First-principles data

Re_6 on single-layer WS2, lowest-energy isomer identified, without surface reaction | DFT (PBEsol) (remark: the same calculation in r2SCAN+rVV10 missed its lab check; the intact adatom is only metastable) | binding energy per atom against isolated adatoms (positive if bound): 3.53 eV | energy to detach one atom as an isolated adatom: 4.66 eV
hafnon (HfSiO4), B_Si–H_i complex, charge -1, spin 1/2, about C1 symmetry, nucleus: O with 1 B at 1.44 Å and 2 Hf at 2.12 to 2.26 Å, 1.44 Å from the atom with the most spin | HSE06 hybrid DFT (remark: this charge is never the stable one) | net p spin on the atom (in its PAW sphere): 0.022 electrons